Relaxed structures from a DFT study of these cases:
- the reaction GaCl3* + THF(g) → GaCl3(THF)* at a top Ga atom (originally bonded to 3 O) on bare β-Ga2O3(010)
- the reaction GaCl3(THF)* + 3 H* (on O) → Ga vacancy holding 3 H + GaCl3(THF)(g) at a top Ga atom (originally bonded to 3 O) on bare β-Ga2O3(010)
- the reaction Ga* + 3 HCl(g) + THF(g) → Ga vacancy holding 3 H + GaCl3(THF)(g) at a top Ga atom (originally bonded to 3 O) on bare β-Ga2O3(010)
- the etch reaction 1/2 Ga2O3(s) + 3 HCl(g) + THF(g) → GaCl3(THF)(g) + 1.5 H2O(g) of bulk Ga2O3 (C2/m)
- a top Ga atom (originally bonded to 3 O) carrying 3 Cl (the surface has 3 H on its O atoms) on bare β-Ga2O3(010)
- a top Ga atom (originally bonded to 3 O) carrying 3 Cl and 1 THF (the surface has 3 H on its O atoms) on bare β-Ga2O3(010)

They can include metastable forms and reference structures, such as a clean host or a free molecule. Learned potentials proposed many of the starting structures, and made any amorphous part.

A slab (C4Cl3Ga48H11O73), relaxed in r2SCAN+rVV10 with the first 40 atoms held:
139
Lattice="11.595 0 0 -2.9132 11.8541 0 0 0 27.5" pbc="T T F"
O 1.456 0.069 6.014
O 7.253 0.069 6.014
O 1.499 3.641 6.036
O 7.296 3.641 6.036
O 4.134 3.983 6
O 9.931 3.983 6
O -1.263 7.878 6
O 4.535 7.878 6
O 1.372 8.219 6.035
O 7.17 8.219 6.035
O 1.416 11.791 6.014
O 7.213 11.791 6.014
Ga 1.415 1.8 6.404
Ga 7.213 1.8 6.404
Ga -0.049 4.481 6.366
Ga 5.748 4.481 6.366
Ga 2.92 7.38 6.366
Ga 8.718 7.38 6.366
Ga 1.456 10.06 6.404
Ga 7.253 10.06 6.404
Ga 4.34 0.983 7.488
Ga 10.137 0.983 7.488
Ga 3.006 4.064 7.471
Ga 8.803 4.064 7.471
Ga -0.135 7.796 7.471
Ga 5.663 7.796 7.471
Ga -1.469 10.877 7.488
Ga 4.329 10.877 7.488
O 0.099 5.854 7.574
O 5.896 5.854 7.574
O 2.772 6.006 7.574
O 8.57 6.006 7.574
O 0.068 2.008 7.723
O 5.866 2.008 7.723
O 2.818 2.07 7.684
O 8.616 2.07 7.684
O 0.053 9.79 7.684
O 5.85 9.79 7.684
O 2.803 9.852 7.722
O 8.6 9.852 7.722
O 4.169 4.106 9.04
O 9.995 4.07 9.044
O 4.303 0.013 9.124
O 10.085 0 9.088
O 1.562 3.88 9.109
O 7.377 3.887 9.09
O -1.333 7.795 9.057
O 4.484 7.81 9.073
O 7.094 7.99 9.115
O -1.409 11.827 9.108
O 4.363 11.797 9.137
Ga 1.351 1.886 9.246
Ga 7.158 1.872 9.232
Ga 0.011 4.91 9.17
Ga 5.811 4.9 9.184
Ga 8.636 6.94 9.188
Ga 2.863 6.965 9.194
O 1.291 7.995 9.164
Ga 1.556 9.968 9.229
Ga 7.324 9.956 9.219
Ga 8.797 4.025 10.526
Ga 2.98 4.064 10.523
Ga -0.192 7.799 10.547
Ga 10.134 1.03 10.588
O 2.786 2.053 10.636
O 8.599 2.068 10.608
Ga 5.677 7.814 10.567
Ga 4.347 1.049 10.664
O 0.164 1.846 10.732
O 5.946 1.935 10.673
O 0.067 5.917 10.689
O 5.885 5.924 10.679
O 8.712 5.948 10.703
O 2.793 6.002 10.726
O 0.084 9.768 10.704
O 5.91 9.804 10.735
O 8.538 9.971 10.683
Ga 4.315 10.805 10.699
Ga -1.465 10.862 10.659
O 2.713 9.924 10.77
O 4.261 4.052 11.942
O 1.589 3.848 12.05
O 7.385 3.914 12.034
O 10.071 3.89 12.057
O 4.474 7.879 12.141
O 7.201 7.937 12.059
O 7.338 0.041 12.232
O 4.383 0.053 12.232
O 9.951 0.084 12.246
Ga 0.03 4.825 12.197
O -1.245 7.839 12.159
Ga 7.417 9.932 12.241
Ga 1.364 10.038 12.182
O -1.344 11.804 12.238
Ga 1.428 1.864 12.324
Ga 6.982 1.973 12.312
Ga 5.827 4.918 12.277
Ga 8.746 6.913 12.313
Ga 2.926 6.91 12.354
O 1.483 8.109 12.5
H 5.369 11.796 12.494
Ga 3.067 3.994 13.346
Ga 10.177 1.554 13.382
Ga 8.717 4.133 13.388
Ga 5.839 7.656 13.406
O 5.773 2.357 13.583
Ga -0.09 7.819 13.634
O 8.595 9.794 13.627
O 0.192 2.064 13.707
O 2.898 2.209 13.658
O 0.261 5.895 13.682
Ga 4.461 1.161 13.833
O 8.598 2.315 13.765
O 2.792 5.736 13.786
O 5.847 5.918 13.782
O 8.82 5.857 13.778
O 0.182 9.864 13.798
Ga -1.528 10.765 13.77
H 1.245 5.791 13.914
O 6.065 9.404 13.949
H 6.863 9.502 14.501
O 4.702 0.005 15.145
H 4.244 10.171 15.12
H 2.029 7.127 15.543
H 4.431 7.179 15.565
O 2.503 9.144 15.558
Cl -0.828 7.912 15.684
Ga 0.881 10.431 15.655
Cl -1.391 11.73 15.71
C 3.71 9.892 16.023
C 2.496 7.834 16.222
C 3.953 7.55 16.479
H 3.373 10.784 16.543
H 5.55 9.03 16.781
C 4.473 8.92 16.906
H 1.916 7.919 17.142
H 4.09 6.783 17.241
Cl 0.707 10.188 17.805
H 4.232 9.095 17.956

A slab (C4Cl3Ga48H11O73), relaxed in r2SCAN+rVV10 with the first 40 atoms held:
139
Lattice="11.595 0 0 -2.9132 11.8541 0 0 0 27.5" pbc="T T F"
O 1.456 0.069 6.014
O 7.253 0.069 6.014
O 1.499 3.641 6.036
O 7.296 3.641 6.036
O 4.134 3.983 6
O 9.931 3.983 6
O -1.263 7.878 6
O 4.535 7.878 6
O 1.372 8.219 6.035
O 7.17 8.219 6.035
O 1.416 11.791 6.014
O 7.213 11.791 6.014
Ga 1.415 1.8 6.404
Ga 7.213 1.8 6.404
Ga -0.049 4.481 6.366
Ga 5.748 4.481 6.366
Ga 2.92 7.38 6.366
Ga 8.718 7.38 6.366
Ga 1.456 10.06 6.404
Ga 7.253 10.06 6.404
Ga 4.34 0.983 7.488
Ga 10.137 0.983 7.488
Ga 3.006 4.064 7.471
Ga 8.803 4.064 7.471
Ga -0.135 7.796 7.471
Ga 5.663 7.796 7.471
Ga -1.469 10.877 7.488
Ga 4.329 10.877 7.488
O 0.099 5.854 7.574
O 5.896 5.854 7.574
O 2.772 6.006 7.574
O 8.57 6.006 7.574
O 0.068 2.008 7.723
O 5.866 2.008 7.723
O 2.818 2.07 7.684
O 8.616 2.07 7.684
O 0.053 9.79 7.684
O 5.85 9.79 7.684
O 2.803 9.852 7.722
O 8.6 9.852 7.722
O 4.182 4.085 9.041
O 10 4.062 9.042
O 4.311 0.012 9.113
O 10.071 0.008 9.088
O 1.573 3.876 9.106
O 7.379 3.88 9.105
O -1.32 7.792 9.066
O 4.482 7.813 9.067
O 7.098 7.994 9.113
O -1.411 11.833 9.103
O 4.359 11.808 9.135
Ga 1.349 1.893 9.24
Ga 7.149 1.878 9.213
Ga 0.023 4.91 9.18
Ga 5.812 4.901 9.179
Ga 8.647 6.949 9.191
Ga 2.867 6.951 9.203
O 1.301 7.987 9.163
Ga 1.548 9.958 9.224
Ga 7.322 9.958 9.218
Ga 3.007 4.045 10.54
Ga 8.821 4.046 10.526
Ga 4.339 1.045 10.642
Ga 10.138 1.021 10.594
O 2.784 2.043 10.629
O 8.579 2.066 10.642
Ga -0.17 7.789 10.574
Ga 5.666 7.832 10.566
O 0.16 1.847 10.728
O 5.946 1.923 10.686
O 0.065 5.906 10.695
O 5.875 5.937 10.663
O 2.831 5.97 10.727
O 8.693 5.951 10.709
O 0.085 9.783 10.673
O 5.905 9.821 10.722
O 8.527 10.004 10.684
Ga 4.309 10.801 10.69
Ga -1.462 10.868 10.656
O 2.707 9.936 10.765
O 1.604 3.841 12.046
O 4.321 3.942 11.974
O 7.187 7.961 12.042
O 7.347 3.907 12.069
O 10.078 3.874 12.05
O -1.273 7.902 12.146
O 4.457 7.888 12.125
O 4.387 0.049 12.205
O 7.351 0.036 12.231
Ga 7.109 1.972 12.189
Ga 7.415 9.939 12.246
Ga 1.345 10.004 12.164
O -1.337 11.808 12.241
O 9.946 0.109 12.259
Ga 1.419 1.871 12.315
Ga 0.052 4.867 12.27
Ga 5.799 4.978 12.26
Ga 8.743 6.95 12.312
Ga 2.896 6.892 12.369
O 1.436 8.07 12.395
H 5.381 11.77 12.494
Ga 3.033 4.042 13.348
Ga 10.188 1.593 13.376
Ga 8.742 4.183 13.367
Ga 5.814 7.676 13.393
O 2.927 2.224 13.645
Ga -0.085 7.646 13.617
O 8.578 9.813 13.64
O 0.208 2.071 13.717
O 5.889 2.106 13.682
O 0.188 5.865 13.715
Ga 4.312 1.026 13.814
O 8.589 2.341 13.765
O 3.045 5.766 13.784
O 5.935 5.944 13.772
O 8.779 5.897 13.779
O 0.226 9.88 13.756
Ga -1.5 10.714 13.755
O 6.048 9.43 13.928
H 6.419 1.915 14.469
H 6.834 9.526 14.498
O 1.815 11.807 15.144
H 4.263 10.059 15.167
H 1.995 7.03 15.431
H 4.386 7.049 15.545
O 2.492 9.052 15.522
Ga 0.893 10.338 15.636
Cl -0.792 8.079 15.673
Cl -1.336 11.729 15.681
C 3.694 9.764 16.045
C 2.441 7.715 16.149
C 3.885 7.409 16.45
H 3.354 10.645 16.584
H 5.496 8.853 16.839
C 4.413 8.76 16.928
H 1.831 7.791 17.05
H 3.982 6.624 17.2
Cl 0.809 10.216 17.812
H 4.142 8.917 17.973

A slab (C4Cl3Ga48H11O73), relaxed in r2SCAN+rVV10 with the first 40 atoms held:
139
Lattice="11.595 0 0 -2.9132 11.8541 0 0 0 27.5" pbc="T T F"
O 1.456 0.069 6.014
O 7.253 0.069 6.014
O 1.499 3.641 6.036
O 7.296 3.641 6.036
O 4.134 3.983 6
O 9.931 3.983 6
O -1.263 7.878 6
O 4.535 7.878 6
O 1.372 8.219 6.035
O 7.17 8.219 6.035
O 1.416 11.791 6.014
O 7.213 11.791 6.014
Ga 1.415 1.8 6.404
Ga 7.213 1.8 6.404
Ga -0.049 4.481 6.366
Ga 5.748 4.481 6.366
Ga 2.92 7.38 6.366
Ga 8.718 7.38 6.366
Ga 1.456 10.06 6.404
Ga 7.253 10.06 6.404
Ga 4.34 0.983 7.488
Ga 10.137 0.983 7.488
Ga 3.006 4.064 7.471
Ga 8.803 4.064 7.471
Ga -0.135 7.796 7.471
Ga 5.663 7.796 7.471
Ga -1.469 10.877 7.488
Ga 4.329 10.877 7.488
O 0.099 5.854 7.574
O 5.896 5.854 7.574
O 2.772 6.006 7.574
O 8.57 6.006 7.574
O 0.068 2.008 7.723
O 5.866 2.008 7.723
O 2.818 2.07 7.684
O 8.616 2.07 7.684
O 0.053 9.79 7.684
O 5.85 9.79 7.684
O 2.803 9.852 7.722
O 8.6 9.852 7.722
O 4.192 4.079 9.043
O 4.478 7.791 9.043
O 4.303 0.015 9.115
O 10.076 0.029 9.094
O 1.582 3.872 9.102
O 7.376 3.875 9.117
O 9.992 4.062 9.051
O -1.329 7.787 9.058
O 7.104 7.988 9.081
O -1.405 11.825 9.121
O 4.344 11.82 9.134
Ga 1.36 1.885 9.239
Ga 7.147 1.876 9.223
Ga 0.025 4.89 9.161
Ga 5.815 4.907 9.178
Ga 8.633 6.944 9.195
Ga 2.869 6.951 9.198
O 1.295 7.985 9.171
Ga 1.539 9.962 9.215
Ga 7.312 9.969 9.245
Ga 3.026 4.045 10.533
Ga 8.798 4.065 10.528
Ga -0.182 7.78 10.544
Ga 5.684 7.852 10.537
Ga 4.354 1.038 10.646
Ga 10.153 1.019 10.615
O 2.812 2.063 10.642
O 5.889 5.953 10.644
O 5.868 9.8 10.597
O 0.173 1.883 10.724
O 5.968 1.903 10.723
O 8.579 2.073 10.678
O 0.081 5.891 10.679
O 2.806 5.957 10.717
O 8.704 5.965 10.726
O 0.063 9.768 10.7
O 2.692 9.941 10.749
O 8.482 10.029 10.735
Ga 4.323 10.783 10.676
Ga -1.501 10.858 10.683
O 4.343 4.046 12.008
O 4.417 7.893 12.036
O 7.179 7.966 12.008
O 1.614 3.846 12.052
O 7.329 3.94 12.106
O 10.062 3.897 12.054
O -1.213 7.792 12.149
Ga 1.369 10.002 12.145
O 4.361 0.04 12.211
Ga 7.167 1.949 12.213
Ga 0.038 4.817 12.19
O 4.391 11.842 12.241
O 10.057 0.143 12.267
Ga 1.401 1.874 12.316
Ga 5.836 5.1 12.288
Ga 2.93 6.896 12.334
Ga 8.712 6.998 12.341
O -1.323 11.829 12.259
Ga 7.396 9.986 12.412
O 1.469 8.071 12.454
H 4.952 11.352 12.881
Ga 3.066 4.018 13.339
Ga 10.193 1.572 13.403
Ga 8.73 4.19 13.376
Ga 5.775 7.927 13.364
O 8.783 9.617 13.55
Ga -0.075 7.794 13.619
O 5.938 9.714 13.588
O 5.908 2.106 13.684
O 0.192 2.17 13.711
O 2.94 2.221 13.652
O 0.252 5.866 13.691
Ga 4.336 1.032 13.799
O 8.593 2.346 13.769
O 2.785 5.747 13.791
O 8.824 5.902 13.79
O 5.809 6.151 13.755
O 0.267 9.867 13.795
Ga -1.478 10.728 13.768
H 1.234 5.773 13.929
H 6.417 1.917 14.485
H 4.356 10.107 15.022
O 1.85 11.845 15.153
O 2.611 9.11 15.548
H 2.121 7.098 15.62
H 4.524 7.119 15.559
Ga 0.984 10.357 15.642
Cl -0.652 7.942 15.72
Cl -1.332 11.747 15.679
C 3.842 9.862 15.949
C 2.619 7.819 16.259
C 4.082 7.533 16.472
H 3.524 10.766 16.462
H 5.706 9.007 16.631
C 4.637 8.912 16.827
H 2.072 7.945 17.194
H 4.238 6.799 17.262
Cl 0.823 10.231 17.802
H 4.456 9.125 17.881

A slab (C4Cl3Ga48H11O73), relaxed in r2SCAN+rVV10 with the first 40 atoms held:
139
Lattice="11.595 0 0 -2.9132 11.8541 0 0 0 27.5" pbc="T T F"
O 1.456 0.069 6.014
O 7.253 0.069 6.014
O 1.499 3.641 6.036
O 7.296 3.641 6.036
O 4.134 3.983 6
O 9.931 3.983 6
O -1.263 7.878 6
O 4.535 7.878 6
O 1.372 8.219 6.035
O 7.17 8.219 6.035
O 1.416 11.791 6.014
O 7.213 11.791 6.014
Ga 1.415 1.8 6.404
Ga 7.213 1.8 6.404
Ga -0.049 4.481 6.366
Ga 5.748 4.481 6.366
Ga 2.92 7.38 6.366
Ga 8.718 7.38 6.366
Ga 1.456 10.06 6.404
Ga 7.253 10.06 6.404
Ga 4.34 0.983 7.488
Ga 10.137 0.983 7.488
Ga 3.006 4.064 7.471
Ga 8.803 4.064 7.471
Ga -0.135 7.796 7.471
Ga 5.663 7.796 7.471
Ga -1.469 10.877 7.488
Ga 4.329 10.877 7.488
O 0.099 5.854 7.574
O 5.896 5.854 7.574
O 2.772 6.006 7.574
O 8.57 6.006 7.574
O 0.068 2.008 7.723
O 5.866 2.008 7.723
O 2.818 2.07 7.684
O 8.616 2.07 7.684
O 0.053 9.79 7.684
O 5.85 9.79 7.684
O 2.803 9.852 7.722
O 8.6 9.852 7.722
O 4.182 4.086 9.041
O 10 4.062 9.042
O 4.311 0.011 9.113
O 10.071 0.008 9.088
O 1.573 3.877 9.106
O 7.38 3.881 9.104
O -1.321 7.793 9.065
O 4.481 7.814 9.067
O 7.097 7.994 9.113
O -1.41 11.833 9.103
O 4.359 11.807 9.135
Ga 1.35 1.892 9.24
Ga 7.15 1.877 9.212
Ga 0.023 4.91 9.179
Ga 5.812 4.901 9.179
Ga 8.646 6.949 9.19
Ga 2.866 6.951 9.204
O 1.301 7.988 9.164
Ga 1.549 9.958 9.225
Ga 7.322 9.959 9.219
Ga 3.007 4.045 10.54
Ga 8.821 4.046 10.525
Ga 4.34 1.045 10.641
Ga 10.139 1.022 10.594
O 2.785 2.042 10.628
O 8.579 2.065 10.641
Ga -0.172 7.789 10.573
Ga 5.665 7.832 10.565
O 0.161 1.846 10.728
O 5.947 1.924 10.685
O 0.066 5.907 10.693
O 5.876 5.938 10.662
O 2.831 5.971 10.728
O 8.695 5.952 10.709
O 0.085 9.783 10.677
O 5.906 9.821 10.721
O 8.528 10.004 10.684
Ga 4.309 10.8 10.69
Ga -1.462 10.869 10.657
O 2.707 9.935 10.767
O 1.606 3.841 12.044
O 4.322 3.943 11.973
O 10.078 3.874 12.047
O 7.189 7.962 12.043
O 7.349 3.907 12.067
O -1.27 7.899 12.148
O 4.459 7.889 12.125
O 7.354 0.037 12.23
O 4.39 0.05 12.205
Ga 7.112 1.972 12.187
Ga 7.418 9.938 12.246
Ga 1.346 10.004 12.168
O -1.336 11.808 12.242
O 9.947 0.108 12.259
Ga 1.421 1.871 12.314
Ga 0.053 4.864 12.266
Ga 5.801 4.977 12.26
Ga 8.744 6.95 12.312
Ga 2.898 6.894 12.371
O 1.437 8.072 12.405
H 5.386 11.772 12.489
Ga 3.034 4.044 13.347
Ga 10.19 1.59 13.378
Ga 8.745 4.182 13.366
Ga 5.816 7.675 13.394
O 2.927 2.226 13.644
Ga -0.085 7.634 13.62
O 8.58 9.816 13.641
O 0.208 2.074 13.715
O 5.892 2.112 13.679
O 0.195 5.855 13.715
Ga 4.316 1.032 13.811
O 8.591 2.34 13.765
O 3.05 5.767 13.784
O 5.939 5.943 13.771
O 8.784 5.895 13.779
O 0.231 9.891 13.765
Ga -1.499 10.717 13.759
O 6.05 9.428 13.93
H 6.42 1.919 14.466
H 6.838 9.524 14.497
O 1.821 11.824 15.149
H 4.275 10.058 15.177
H 2.001 7.039 15.413
O 2.496 9.061 15.518
H 4.391 7.055 15.558
Ga 0.9 10.351 15.627
Cl -0.809 8.069 15.663
Cl -1.338 11.738 15.681
C 3.697 9.769 16.05
C 2.438 7.722 16.139
C 3.879 7.414 16.457
H 3.357 10.653 16.583
C 4.402 8.764 16.942
H 5.486 8.855 16.869
H 1.819 7.795 17.033
H 3.966 6.629 17.207
Cl 0.799 10.208 17.8
H 4.116 8.921 17.983

A slab (C4Cl3Ga48H11O73), relaxed in r2SCAN+rVV10 with the first 40 atoms held:
139
Lattice="11.595 0 0 -2.9132 11.8541 0 0 0 27.5" pbc="T T F"
O 1.456 0.069 6.014
O 7.253 0.069 6.014
O 1.499 3.641 6.036
O 7.296 3.641 6.036
O 4.134 3.983 6
O 9.931 3.983 6
O -1.263 7.878 6
O 4.535 7.878 6
O 1.372 8.219 6.035
O 7.17 8.219 6.035
O 1.416 11.791 6.014
O 7.213 11.791 6.014
Ga 1.415 1.8 6.404
Ga 7.213 1.8 6.404
Ga -0.049 4.481 6.366
Ga 5.748 4.481 6.366
Ga 2.92 7.38 6.366
Ga 8.718 7.38 6.366
Ga 1.456 10.06 6.404
Ga 7.253 10.06 6.404
Ga 4.34 0.983 7.488
Ga 10.137 0.983 7.488
Ga 3.006 4.064 7.471
Ga 8.803 4.064 7.471
Ga -0.135 7.796 7.471
Ga 5.663 7.796 7.471
Ga -1.469 10.877 7.488
Ga 4.329 10.877 7.488
O 0.099 5.854 7.574
O 5.896 5.854 7.574
O 2.772 6.006 7.574
O 8.57 6.006 7.574
O 0.068 2.008 7.723
O 5.866 2.008 7.723
O 2.818 2.07 7.684
O 8.616 2.07 7.684
O 0.053 9.79 7.684
O 5.85 9.79 7.684
O 2.803 9.852 7.722
O 8.6 9.852 7.722
O 4.195 4.077 9.04
O 9.99 4.097 9.036
O -1.344 7.785 9.035
O 4.481 7.788 9.05
O 4.288 0.021 9.123
O 10.104 0.019 9.125
O 1.569 3.873 9.101
O 7.354 3.875 9.134
O 1.292 7.99 9.112
O 7.115 7.995 9.148
O -1.416 11.834 9.108
O 4.348 11.824 9.119
Ga 1.337 1.887 9.24
Ga 0.023 4.907 9.181
Ga 5.809 4.921 9.179
Ga 8.637 6.927 9.194
Ga 2.858 6.96 9.174
Ga 1.535 9.974 9.187
Ga 7.144 1.877 9.28
Ga 7.324 9.976 9.286
Ga 2.994 4.028 10.512
Ga 8.819 4 10.517
Ga -0.17 7.795 10.492
Ga 5.662 7.874 10.546
O 2.783 2.072 10.645
O 8.617 2.077 10.609
O 0.063 9.781 10.637
O 5.862 9.784 10.624
Ga 4.32 1.032 10.665
Ga 10.126 1.012 10.676
O 0.146 1.87 10.725
O 0.063 5.927 10.684
O 2.85 5.941 10.668
O 8.612 5.923 10.714
O 5.875 5.966 10.677
O 2.716 9.952 10.717
Ga 4.334 10.811 10.658
Ga -1.479 10.889 10.669
O 5.945 1.853 10.777
O 8.524 10.012 10.801
O 4.26 3.996 12
O 10.042 4.023 12.044
O 7.26 3.812 12.149
O 1.519 3.926 12.055
O -1.34 7.862 12.053
O 4.468 7.878 12.093
O 1.458 7.979 12.101
Ga 1.386 9.949 12.067
O 1.607 0.021 12.226
Ga 5.792 4.93 12.2
O 1.396 11.83 12.245
O 4.464 11.831 12.234
O 10.003 0.036 12.317
Ga 1.259 1.947 12.324
Ga 0.002 4.974 12.307
Ga 2.939 6.86 12.277
Ga 8.705 6.897 12.303
O 7.233 8.044 12.268
Ga 6.913 1.865 12.485
Ga 7.653 9.989 12.545
H 5.414 11.713 12.475
Ga 8.734 4.032 13.349
Ga 2.95 4.115 13.34
Ga 0.018 7.753 13.344
Ga 5.676 7.898 13.483
Ga 4.136 1.108 13.738
Ga 10.132 1.269 13.741
O 0.075 2.12 13.714
O 8.561 2.242 13.732
O 2.765 2.344 13.681
O 6.013 6.011 13.717
O 0.31 9.575 13.654
Ga -1.108 10.8 13.743
O 2.983 5.839 13.767
O 8.52 5.788 13.788
O -0.011 6.029 13.789
O 6.142 9.698 13.836
O 5.708 1.905 13.859
H 7.015 5.911 13.92
O 8.938 9.947 13.876
O 2.852 0.086 14.871
H 2.305 0.843 15.137
H 8.064 8.573 15.3
Cl 4.393 8.048 15.422
Ga 5.621 10.146 15.518
Cl 10.115 0.176 15.722
H 7.183 7.265 16.193
C 7.736 8.2 16.273
Cl 4.027 11.267 16.398
H -1.772 7.943 16.765
O 6.794 9.212 16.82
H -2.325 10.302 17.188
C 8.882 8.168 17.267
C 8.847 9.57 17.88
H 8.715 7.411 18.035
C 7.362 9.805 18.03
H 7.055 10.848 18.062
H -2.221 9.633 18.831
H 6.938 9.266 18.88

A slab (C4Cl3Ga48H11O73), relaxed in r2SCAN+rVV10 with the first 40 atoms held:
139
Lattice="11.595 0 0 -2.9132 11.8541 0 0 0 27.5" pbc="T T F"
O 1.456 0.069 6.014
O 7.253 0.069 6.014
O 1.499 3.641 6.036
O 7.296 3.641 6.036
O 4.134 3.983 6
O 9.931 3.983 6
O -1.263 7.878 6
O 4.535 7.878 6
O 1.372 8.219 6.035
O 7.17 8.219 6.035
O 1.416 11.791 6.014
O 7.213 11.791 6.014
Ga 1.415 1.8 6.404
Ga 7.213 1.8 6.404
Ga -0.049 4.481 6.366
Ga 5.748 4.481 6.366
Ga 2.92 7.38 6.366
Ga 8.718 7.38 6.366
Ga 1.456 10.06 6.404
Ga 7.253 10.06 6.404
Ga 4.34 0.983 7.488
Ga 10.137 0.983 7.488
Ga 3.006 4.064 7.471
Ga 8.803 4.064 7.471
Ga -0.135 7.796 7.471
Ga 5.663 7.796 7.471
Ga -1.469 10.877 7.488
Ga 4.329 10.877 7.488
O 0.099 5.854 7.574
O 5.896 5.854 7.574
O 2.772 6.006 7.574
O 8.57 6.006 7.574
O 0.068 2.008 7.723
O 5.866 2.008 7.723
O 2.818 2.07 7.684
O 8.616 2.07 7.684
O 0.053 9.79 7.684
O 5.85 9.79 7.684
O 2.803 9.852 7.722
O 8.6 9.852 7.722
O 4.18 4.086 9.048
O 10.001 4.075 9.017
O -1.349 7.801 9.023
O 4.296 0.016 9.111
O 10.095 0.019 9.124
O 1.556 3.866 9.114
O 7.354 3.873 9.101
O 4.478 7.801 9.063
O 1.289 7.997 9.12
O 7.106 8.009 9.13
O -1.413 11.815 9.144
O 4.353 11.805 9.127
Ga 0.018 4.911 9.179
Ga 5.804 4.91 9.178
Ga 8.633 6.948 9.169
Ga 2.854 6.96 9.182
Ga 1.536 9.976 9.198
Ga 1.337 1.87 9.258
Ga 7.149 1.863 9.261
Ga 7.342 9.986 9.268
Ga 2.972 4.025 10.524
Ga 8.806 3.99 10.475
Ga -0.184 7.819 10.483
Ga 5.678 7.861 10.541
Ga 4.326 1.04 10.642
O 2.783 2.061 10.641
O 8.612 2.065 10.593
Ga 10.117 0.999 10.689
O 5.944 1.873 10.739
O 0.069 5.95 10.67
O 8.616 5.907 10.651
O 2.848 5.959 10.689
O 5.855 5.955 10.679
O 0.049 9.795 10.653
O 5.884 9.79 10.687
O 2.698 9.946 10.737
Ga 4.317 10.798 10.672
O 0.167 1.796 10.765
O 8.536 10.027 10.785
Ga -1.472 10.941 10.77
O 1.517 3.923 12.049
O 4.234 4.002 12.01
O 10.049 4.027 11.973
O -1.351 7.857 12.042
O 7.268 3.839 12.064
O 7.249 7.985 12.103
Ga 1.33 9.982 12.101
O 4.306 0.007 12.219
Ga 5.777 4.903 12.199
Ga 8.731 6.85 12.234
O 4.5 7.881 12.154
O 1.472 8.015 12.161
O 4.413 11.826 12.237
Ga 0.005 4.965 12.273
Ga 2.944 6.883 12.297
O 7.032 11.853 12.314
Ga 1.235 1.919 12.405
Ga 6.922 1.883 12.434
Ga 7.53 9.96 12.411
O -1.343 11.832 12.41
H 5.351 11.712 12.514
Ga 8.749 3.996 13.272
Ga -0.002 7.745 13.348
Ga 2.924 4.132 13.356
Ga 5.84 7.82 13.405
O 8.523 2.237 13.641
Ga 4.162 1.185 13.693
O -0.032 2.169 13.694
O 2.727 2.359 13.692
O 8.512 5.743 13.704
O 0.189 9.563 13.657
Ga 10.079 1.226 13.768
O 5.702 2.044 13.775
O 3.016 5.86 13.789
O -0.008 6.009 13.757
O 6.034 5.989 13.75
H 7.062 5.871 13.903
O 8.76 9.996 13.858
O 6.301 9.418 14.073
Ga -1.147 10.832 14.052
O 3.242 0.031 14.856
H -1.549 6.562 15.4
Ga 7.646 9.744 15.422
H 2.901 0.508 15.622
H -1.247 8.33 15.604
Cl 9.665 0.217 15.653
O 8.372 7.736 15.657
H 7.75 5.801 15.934
C -1.821 7.467 15.946
Cl -1.837 10.715 16.37
C 7.679 6.743 16.479
H 6.643 7.056 16.573
Cl 6.584 9.491 17.347
C -1.765 7.28 17.452
H -0.939 6.628 17.733
C 8.447 6.681 17.795
H -1.632 8.243 17.944
H 8.519 5.651 18.142
H 7.949 7.274 18.559
